Simulation summary

[PBEsol] Sc2GaAlO6 [R3]: formation energy = -3.02 eV/atom
[PET-MAD-S 1.6 (machine-learned potential)] trigonal In2AlSb3 [No. 164]: formation energy = -0.02 eV/atom
[SevenNet-0 (machine-learned potential)] tetragonal LuPb2AsS6 [No. 123]: formation energy = -0.44 eV/atom
[PBEsol] trigonal W2MoCrN4 [No. 164] (remark: doubtful): formation energy = -0.56 eV/atom
[PBE+D3(BJ)] trigonal Pb6C5Ge [No. 157]: formation energy = 1.29 eV/atom
[PET-MAD-S 1.6 (machine-learned potential)] trigonal HfSeTe [No. 156] (remark: doubtful: it includes the strain energy of another functional's geometry): formation energy = -1.25 eV/atom
[PBEsol] YAl5N6 [P3m1]: formation energy = -1.41 eV/atom
[RPBE] orthorhombic Ti2N2O [No. 36]: formation energy = -1.72 eV/atom
[rev-vdW-DF2] trigonal WMoN2 [No. 164]: formation energy = -0.50 eV/atom
[PBE] Lu4As3P [Pm-3m]: formation energy = -1.49 eV/atom
[PET-OMat-S (machine-learned potential)] orthorhombic HfZrTi2Si4 [No. 47]: formation energy = -0.49 eV/atom
[SevenNet-0 (machine-learned potential)] tetragonal Fe2PdZn [No. 123] (remark: not the ground state): formation energy = 0.03 eV/atom
[r2SCAN] SrNbAsS6 [P312] (remark: doubtful: it includes the strain energy of another functional's geometry): formation energy = -0.85 eV/atom
[PBEsol] cubic lead hafnium oxide, Pmmm prior to relaxation: formation energy = -2.63 eV/atom
[PBE] monoclinic Cu2PbO2 [No. 15]: formation energy = -0.67 eV/atom
[PBEsol] tetragonal LaYTi2O6 [No. 121]: formation energy = -3.30 eV/atom
[PET-OMat-S (machine-learned potential)] hexagonal molybdenum monophosphide [No. 194], relaxed from the NiAs structure type: formation energy = -0.59 eV/atom
[LDA] tetragonal PbGeO2 [No. 129] (remark: doubtful: it includes the strain energy of another functional's geometry): formation energy = -1.25 eV/atom
[PET-OMat-S+D3(BJ) (machine-learned potential)] trigonal Ga4TeSe2S [No. 156]: formation energy = -0.50 eV/atom
[SevenNet-0 (machine-learned potential)] monoclinic CuGaSSe [No. 9]: formation energy = -0.53 eV/atom
[PBEsol] tetragonal Mn3Co3Si2 [No. 115]: formation energy = -0.30 eV/atom
[r2SCAN] cubic Pt4In5Ga3 [No. 215]: formation energy = -0.57 eV/atom
[SevenNet-l3i5 (machine-learned potential)] monoclinic Cd5Zn2O7 [No. 12]: formation energy = -1.07 eV/atom
[PBE+U] monoclinic NaAg3Cr2O6 [No. 7]: formation energy = -1.30 eV/atom
[LDA] triclinic In3As2Sb [No. 1]: formation energy = -0.16 eV/atom
[PBE] tetragonal Ti2TaMoAl12 [No. 123] (remark: doubtful: it includes the strain energy of another functional's geometry): formation energy = -0.36 eV/atom
[SevenNet-l3i5 (machine-learned potential)] monoclinic Ga6AlN7 [No. 12]: formation energy = -0.17 eV/atom
[r2SCAN] L21 VCo2Si (remark: doubtful: it includes the strain energy of another functional's geometry): formation energy = -0.48 eV/atom
[MS2] orthorhombic W2MoO9 [No. 65] (remark: doubtful: it includes the strain energy of another functional's geometry): formation energy = -2.06 eV/atom
[MACE-MPA-0 (machine-learned potential)] tetragonal Pt2LiIn [No. 123]: formation energy = -0.61 eV/atom
[PBEsol] orthorhombic HfZr2NbSe8 [No. 25]: formation energy = -0.90 eV/atom
[PW91] orthorhombic Ba2SnTiSe6 [No. 25] (remark: doubtful: it includes the strain energy of another functional's geometry): formation energy = -1.29 eV/atom